Computed values

formula; space group; system; method; remark; hafnium-177 hyperfine interaction tensor eigenvalue closest to zero [MHz]; intermediate-magnitude principal value of the ¹⁷⁷Hf hyperfine tensor [MHz]; largest-magnitude principal value of the ¹⁷⁷Hf hyperfine tensor [MHz]
monoclinic HfO2; P21/c; interstitial Mo, charge -1, spin 1/2, about C1 symmetry, nucleus: Hf with 7 O at 2.04 to 2.25 Å, 5.28 Å from the atom with the most spin; HSE06; "hardly checked against measurements for such a metal; the isotropic part lacks core polarization"; 5.27; 5.46; 7.27